Calculated properties

Within DD-PBE0, H interstitial in amorphous In-Ga-Zn-O (In:Ga:Zn = 2:3:1) (remark: a learned potential made the glass; not checked against measurements) is found to have an RMS deviation of the transition level E(+1/-1) from its site average (only the hydride considered at q = -1) of 0.24 eV.

An O atom (bonded to 1 Ga and 3 Zn at 1.94 to 2.11 Å) in amorphous InGaZnO4 (cooled at 270 K/ps) (defect-free, quenched sample 7) was studied in r2SCAN with semicore states (remark: such values missed their lab check; a learned potential made the glass), where its ¹⁷O quadrupolar coupling constant C_Q equals -2.41 MHz.

Within HSE06 on r2SCAN geometries, an O atom (bonded to 1 Ga and 3 Zn; 2.43 Å from the defect) at interstitial H (charge -1; as H on metal; nearest metals Ga at 1.7 Å, Zn at 2.0 Å, Zn at 2.4 Å, Zn at 2.8 Å and Zn at 3.2 Å) in amorphous 2:1:3 indium-gallium-zinc oxide (remark: such values missed their lab check; a learned potential made the glass; usually not the lowest form at this charge; the sign means little, as η is near 1) is found to have a ¹⁷O quadrupolar coupling constant C_Q of 2.81 MHz.

Within r2SCAN + Landauer transport, the fcc Rh(111)/Rh(111) interface with 12.4 × 10¹⁴ H atoms/cm² between the two sides (aligned leads with parallel close-packed rows, layers given bottom to top) (remark: this method missed its lab check on sharp joins of pure metals; an idealized interface; it has moments that may be an artifact) is found to have a resistance–area product (RA) of 0.0950 fΩ m², an average reflection probability R of 17.1 % and an area-normalised Landauer conductance, G/A of 1.801 ×10¹⁵ S/m².